With ωB97M-V/SMD//B3LYP-D4 with no outer waters, we obtain for aqueous [Ru(C6H5O7)(H2O)3]⁻ (octahedral, singlet, ligand bound by 1 alcohol OH and 2 carboxyl O, protonated at coordinated alcohol O; ligand, in any protonation state: citrate) a lowest Wiberg bond order from Ru to the ligand's carboxyl O of 0.36, a highest Wiberg bond order from Ru to the ligand's carboxyl O of 0.37, a Wiberg bond order from Ru to the ligand's alcohol OH of 0.33, a lowest Wiberg bond order from Ru to water of 0.25 and a highest Wiberg bond order from Ru to water of 0.26.